DFT results

Task: estimate the HSE06 on r2SCAN geometries result for Y on Al's site at the prismatic stacking fault on (11-20) in AlN [P63mc] (with a shift of 1/2[1-101], charge 0) (remark: not checked against measurements).
Answer: ΔE_seg (site adjacent to the fault plane, nearest position, negative = segregation favored) -0.500 eV

Q: What does PBEsol on rescaled r2SCAN geometries (VASP) give for phosphorus on a germanium site at a coherent twin boundary (CTB) on (111) in Ge [Fd-3m, No. 227] (q = +1) (remark: not checked against measurements)?
A: The ΔE_seg (site adjacent to the fault plane, nearest position, negative = segregation favored) is -0.024 eV and the ΔE_seg (most favorable site near the fault, negative = segregation favored) is -0.025 eV.

Task: estimate the HSE06 on r2SCAN geometries result for tellurium on a sulfur site at an I2-type (0001) stacking fault in CdS [P6₃mc, No. 186] (q = 0) (remark: not checked against measurements).
Answer: ΔE_seg (site adjacent to the fault plane, nearest position, negative = segregation favored) -0.027 eV

Task: estimate the HSE06 on r2SCAN geometries result for magnesium on an indium site at an I1-type (0001) stacking fault in InN [P6₃mc, No. 186] (q = -1) (remark: not checked against measurements).
Answer: dopant segregation energy at the site closest to the fault plane, taken from the side of the polar fault with the lower dopant energy, negative values meaning segregation is favored 0.095 eV and minimum segregation energy over sites near the planar fault, for the side of the polar fault on which the defect has the lower energy, negative if bound to the fault -0.004 eV

Task: estimate the r²SCAN result for Te replacing Al at the peak of the γ-surface path for a 1/6[11-2] displacement on (111) in Al [Fm-3m, No. 225] (remark: not checked against measurements).
Answer: ΔE_seg (site adjacent to the fault plane, nearest position, negative = segregation favored) -0.254 eV and change in fault energy per 1% of sites, estimated for a dilute random solid solution -14.8 mJ/m²

Task: estimate the HSE06 on r2SCAN geometries result for Zn-site Ga at the (111) ISF in ZnSe [F-43m, No. 216] (q = +1) (remark: not checked against measurements).
Answer: dopant segregation energy at the site closest to the fault plane, taken from the side of the polar fault with the lower dopant energy, negative values meaning segregation is favored 0.005 eV and minimum segregation energy over sites near the planar fault, for the side of the polar fault on which the defect has the lower energy, negative if bound to the fault -0.005 eV

Q: What does HSE06 on r2SCAN geometries (VASP) give for substitutional In on the Si site at the (6,2) double Shockley stacking fault on the (0001) plane in SiC [P6₃mc, No. 186] (4H, Zhdanov sequence towards the Si face, q = -1) (remark: not checked against measurements; uncertain by about 0.01 eV from the potential step across the fault)?
A: The segregation energy (on the site nearest the fault plane, negative if bound, from the bulk's hexagonal site, from the side of the polar fault on which the guest's energy is lower) is 0.223 eV and the segregation energy (on the lowest site near the fault, negative if bound, from the bulk's hexagonal site, from the side of the polar fault on which the guest's energy is lower) is 0.080 eV.

Q: What does r²SCAN give for magnesium on a ruthenium site at a coherent twin boundary (CTB) on (111) in Ru [Fm-3m, No. 225] (remark: not checked against measurements; the reference site may not be converged)?
A: The ΔE_seg (site adjacent to the fault plane, nearest position, negative = segregation favored) is 0.166 eV and the ΔE_seg (most favorable site near the fault, negative = segregation favored) is -0.118 eV.

Task: estimate the HSE06 on r2SCAN geometries (VASP) result for As on Si's site at the coherent twin boundary on (111) in Si [Fd-3m] (charge +1) (remark: not checked against measurements).
Answer: ΔE_seg (site adjacent to the fault plane, nearest position, negative = segregation favored) -0.013 eV

Q: What does HSE06 on r2SCAN geometries (VASP) give for H interstitial at the (111) coherent twin boundary in GaAs [F-43m, No. 216] (rotation-type twin, total supercell charge +1) (remark: not checked against measurements; uncertain by about 0.005 eV from the potential step across the fault)?
A: The minimum segregation energy over sites in the planar fault, for the side of the polar fault on which the defect has the lower energy, negative if bound to the fault is -0.052 eV.

Q: What does PBEsol on r2SCAN geometries give for silicon on an aluminum site at an antiphase domain boundary lying on (110) in RhAl [Pm-3m, No. 221] (R = 1/2[1-11], after in-plane sliding away from the ideal structure) (remark: not checked against measurements)?
A: The ΔE_seg (site adjacent to the fault plane, nearest position, negative = segregation favored) is -0.653 eV.

Task: estimate the r²SCAN result for tellurium on a tungsten site at a coherent twin boundary (CTB) on (112) in W [Im-3m, No. 229] (remark: not checked against measurements).
Answer: ΔE_seg (site adjacent to the fault plane, nearest position, negative = segregation favored) -0.438 eV and ΔE_seg (most favorable site near the fault, negative = segregation favored) -0.640 eV

Task: estimate the r2SCAN+rVV10 on rescaled rev-vdW-DF2 geometries result for a single Ni-for-Si substitution 3.0 Å under the mixed Co–Si termination of CoSi(100) (remark: the same calculation in rev-vdW-DF2 missed its lab check on pure metals; the slab may have a lower magnetic state).
Answer: segregation energy E_seg with respect to the same type of site at a depth of 4.4 Å (negative if this site is favoured) -0.01 eV

Task: estimate the PBEsol on r2SCAN geometries result for Al replacing Cu at the peak of the γ-surface path for a 1/2[1-10] displacement on (110) in Cu [Fm-3m, No. 225] (remark: not checked against measurements).
Answer: ΔE_seg (site adjacent to the fault plane, nearest position, negative = segregation favored) -0.010 eV and ΔE_seg (most favorable site near the fault, negative = segregation favored) -0.097 eV

Q: What does r2SCAN (VASP) give for calcium on a gallium site at an antiphase domain boundary lying on (110) in GaP [F-43m, No. 216] (after a lateral shift from the ideal structure, charge state -1) (remark: not checked against measurements; the reference site may not be converged)?
A: The ΔE_seg (site adjacent to the fault plane, nearest position, negative = segregation favored) is 0.374 eV and the ΔE_seg (most favorable site near the fault, negative = segregation favored) is -0.354 eV.

Q: What does r²SCAN give for Pt replacing Mo at the peak of the γ-surface path for a 1/2[1-11] displacement on (110) in Mo [Im-3m, No. 229] (remark: not checked against measurements)?
A: The ΔE_seg (site adjacent to the fault plane, nearest position, negative = segregation favored) is -0.982 eV and the change in fault energy per 1% of sites, estimated for a dilute random solid solution is -55.4 mJ/m².

Q: What does RPBE on r2SCAN geometries give for Nb replacing Ta at the peak of the γ-surface path for a 1/2[1-11] displacement on (110) in Ta [Im-3m, No. 229] (remark: not checked against measurements)?
A: The ΔE_seg (site adjacent to the fault plane, nearest position, negative = segregation favored) is -0.006 eV.

Task: estimate the PBEsol on r2SCAN geometries result for Si on B's site at the coherent twin boundary on (111) in BN [F-43m] (a rotation twin, charge +1) (remark: not checked against measurements).
Answer: dopant segregation energy at the site closest to the fault plane, taken from the side of the polar fault with the lower dopant energy, negative values meaning segregation is favored -0.032 eV and minimum segregation energy over sites near the planar fault, for the side of the polar fault on which the defect has the lower energy, negative if bound to the fault -0.125 eV

Task: estimate the PBEsol on r2SCAN geometries result for hafnium on an aluminum site at an antiphase domain boundary lying on (110) in IrAl [Pm-3m, No. 221] (R = 1/2[1-11], after in-plane sliding away from the ideal structure) (remark: not checked against measurements).
Answer: ΔE_seg (site adjacent to the fault plane, nearest position, negative = segregation favored) -0.567 eV

Q: What does PBEsol on r2SCAN geometries give for Pt on Rh's site at the top of the slip by 1/6[11-2] on (111) in Rh [Fm-3m] (remark: not checked against measurements)?
A: The ΔE_seg (site adjacent to the fault plane, nearest position, negative = segregation favored) is -0.056 eV.

Q: What does r²SCAN give for Ca replacing Ir at the peak of the γ-surface path for a 1/6[11-2] displacement on (111) in Ir [Fm-3m, No. 225] (remark: not checked against measurements)?
A: The ΔE_seg (site adjacent to the fault plane, nearest position, negative = segregation favored) is -0.416 eV and the change in fault energy per 1% of sites, estimated for a dilute random solid solution is -21.9 mJ/m².

Q: What does HSE06 on r2SCAN geometries (VASP) give for In-site As at the (111) ISF in InP [F-43m, No. 216] (q = 0) (remark: not checked against measurements)?
A: The ΔE_seg (site adjacent to the fault plane, nearest position, negative = segregation favored) is -0.066 eV.

Q: What does RPBE on r2SCAN geometries give for silicon on a ruthenium site at an antiphase domain boundary lying on (110) in RuAl [Pm-3m, No. 221] (R = 1/2[1-11], after in-plane sliding away from the ideal structure) (remark: not checked against measurements; the reference site may not be converged)?
A: The ΔE_seg (site adjacent to the fault plane, nearest position, negative = segregation favored) is -0.198 eV.

Q: What does PBEsol on r2SCAN geometries give for Mo on Au's site at the coherent twin boundary on (111) in Au [Fm-3m] (remark: not checked against measurements; this method finds another magnetic state)?
A: The ΔE_seg (site adjacent to the fault plane, nearest position, negative = segregation favored) is 0.090 eV and the ΔE_seg (most favorable site near the fault, negative = segregation favored) is 0.045 eV.

Task: estimate the r²SCAN result for Sc-site Hf at the (111) superlattice intrinsic stacking fault in Al₃Sc [Pm-3m, No. 221] (R = 1/3[-1-12]) (remark: not checked against measurements).
Answer: ΔE_seg (site adjacent to the fault plane, nearest position, negative = segregation favored) 0.095 eV, ΔE_seg (most favorable site near the fault, negative = segregation favored) 0.015 eV and change in fault energy per 1% of sites, estimated for a dilute random solid solution 1.9 mJ/m²

Task: estimate the HSE06 on r2SCAN geometries result for the N vacancy at the inversion domain boundary of the type IDB* on (10-10) in GaN [P63mc] (charge +1) (remark: not checked against measurements).
Answer: ΔE_seg (site adjacent to the fault plane, nearest position, negative = segregation favored) -0.246 eV

Task: estimate the RPBE on r2SCAN geometries result for sulfur on a zirconium site at an I2-type (0001) stacking fault in Zr [P6₃/mmc, No. 194] (remark: not checked against measurements; the reference site may not be converged; a lower structure may be missing; may be too low, as whole planes slid).
Answer: ΔE_seg (site adjacent to the fault plane, nearest position, negative = segregation favored) -0.316 eV and ΔE_seg (most favorable site near the fault, negative = segregation favored) -0.349 eV

Task: estimate the r²SCAN result for Zn on Al's site at the antiphase boundary on (110) in AlAs [F-43m] (after sliding sideways from the ideal structure, charge -1) (remark: not checked against measurements; the reference site may not be converged).
Answer: ΔE_seg (site adjacent to the fault plane, nearest position, negative = segregation favored) 0.060 eV and ΔE_seg (most favorable site near the fault, negative = segregation favored) -0.059 eV

Q: What does r²SCAN give for O_Si at the (001) stacking fault in TiSi₂ [Fddd, No. 70] (1/4[110] shift, indexed in the cell with c > a > b) (remark: not checked against measurements; the reference site may not be converged; a lower structure may be missing)?
A: The ΔE_seg (site adjacent to the fault plane, nearest position, negative = segregation favored) is -0.214 eV.

Task: estimate the RPBE on r2SCAN geometries result for the Si vacancy at the stacking fault on (0001) in TaSi2 [P6222] (with a shift of 1/6[2-1-10]) (remark: not checked against measurements).
Answer: ΔE_seg (site adjacent to the fault plane, nearest position, negative = segregation favored) 0.099 eV

Q: What does BEEF-vdW on rescaled rev-vdW-DF2 geometries give for a single Br-for-Ir substitution 0.6 Å under the terminating Si plane of IrSi(011) (Br relaxes to an off-site position, axes chosen so that b < a < c) (remark: the same calculation in rev-vdW-DF2 missed its lab check on pure metals; metastable, as the impurity lies lower away from the site; reference state: a whole plane shifted sideways, so it may depend on the slab's size; reference state: metastable, as a structure with a displaced host atom lies lower)?
A: The segregation energy E_seg with respect to the same type of site at a depth of 3.5 Å (negative if this site is favoured) is -4.03 eV.

Q: What does r²SCAN give for molybdenum on an aluminum site at an antiphase domain boundary lying on (110) in NiAl [Pm-3m, No. 221] (R = 1/2[1-11], after in-plane sliding away from the ideal structure) (remark: not checked against measurements)?
A: The ΔE_seg (site adjacent to the fault plane, nearest position, negative = segregation favored) is -0.375 eV.